Task: estimate the r²SCAN result for LaCoGe (P4/nmm, tetragonal).
Answer: highest lattice vibrational frequency 229 cm⁻¹, average phonon frequency 144 cm⁻¹, Debye temperature from the mean lattice vibrational frequency 277 K, largest phonon band gap 0 cm⁻¹, zero-point energy 26.8 meV per atom and mass-specific isochoric heat capacity at 298 K 0.265 kJ/(kg K)

Q: What does r²SCAN+rVV10 give for CsTbSiS4 (P2_12_12_1, orthorhombic)?
A: The r.m.s. amplitude of vibration of silicon parallel to the a axis at 298 K is 0.100 Å, the √⟨u_b²⟩ of Si at 298 K is 0.097 Å, the u_rms,∥c(Si, 298 K) is 0.106 Å, the r.m.s. amplitude of vibration of sulfur parallel to the a axis at 298 K is 0.113 Å, the √⟨u_b²⟩ of S at 298 K is 0.111 Å and the u_rms,∥c(S, 298 K) is 0.113 Å.

Q: What does HSE06 + SOC give for SrAg2SnSe4 (I222, orthorhombic)?
A: The electrical conductivity per relaxation time σ/τ of the undoped material at 300 K is 4.9e-06 ×10¹⁸ per Ω m s, the electrical conductivity per relaxation time σ/τ of the undoped material at 600 K is 0.0058 ×10¹⁸ per Ω m s and the electrical conductivity per relaxation time σ/τ of the undoped material at 900 K is 0.077 ×10¹⁸ per Ω m s.

Task: estimate the r²SCAN+rVV10 result for CsSmSiS4 (P2_12_12_1, orthorhombic) (at 300 K).
Answer: third-order anharmonic force in classically sampled thermal configurations as a percent of the harmonic force 17, Γ_4ph as a percentage of Γ_total for heat-carrying phonons 9 and tunnelling contribution as a percentage of thermal conductivity 10

Q: What does r²SCAN+rVV10 give for In(TeO3)F (P2_1/c, monoclinic)?
A: The per-axis rms displacement of In atoms from equilibrium at 0 K is 0.035 Å, the per-axis rms displacement of Te atoms from equilibrium at 0 K is 0.034 Å, the per-axis rms displacement of O atoms from equilibrium at 0 K is 0.059 Å and the per-axis rms displacement of F atoms from equilibrium at 0 K is 0.069 Å.

Task: estimate the r²SCAN result for Al(TeO3)F (P21/c).
Answer: ⟨ħω_LO⟩ 71 meV

Task: estimate the r²SCAN + SOC result for electrons in the conduction band of Ca5Si2N6 (C2/c, monoclinic).
Answer: Seebeck coefficient at 900 K and a carrier concentration of 1e+18 cm⁻³ -628 μV/K, Seebeck coefficient at 900 K and a carrier concentration of 1e+19 cm⁻³ -432 μV/K, Seebeck coefficient at 900 K and a carrier concentration of 1e+20 cm⁻³ -251 μV/K and Seebeck coefficient at 900 K and a carrier concentration of 1e+21 cm⁻³ -106 μV/K

Q: What does r²SCAN give for MgHfN2 (I4_1/amd, tetragonal) (at 600 K)?
A: The upper cut-off frequency enclosing 50% of the integrated spectral thermal conductivity κ(ω) for 100 nm grains is 99 cm⁻¹ and the upper cut-off frequency enclosing 90% of the integrated spectral thermal conductivity κ(ω) for 100 nm grains is 447 cm⁻¹.

Q: What does r²SCAN+U give for BiCoTeO6 (P-31c, trigonal) (at 600 K)?
A: The lattice thermal conductivity along the a axis within a single 100 nm grain is 3.8 W/mK, the b-axis κ_ph within one 100 nm crystallite is 3.8 W/mK and the κ_L ∥ c (within one 100 nm grain) is 2.6 W/mK.

Q: What does HSE06 give for Sr6InCr(BO3)6 (R-3, rhombohedral)?
A: The electronic dielectric constant is 3.07, the refractive index (RI) is 1.75, the birefringence is 0.039, the reflectance in the transparent region below the gap is 0.075 and the electronic polarizability is 37.5 Å³ per formula unit.

Task: estimate the r²SCAN+U result for FeAl2TeO8 (Cmmm, orthorhombic) (at 300 K).
Answer: third-order anharmonic force in classically sampled thermal configurations as a percent of the harmonic force 11, Γ_4ph as a percentage of Γ_total for heat-carrying phonons 3 and tunnelling contribution as a percentage of thermal conductivity 1

Task: estimate the PBEsol+U result for spinel MnCr2O4.
Answer: highest polar longitudinal optical phonon frequency 675 cm⁻¹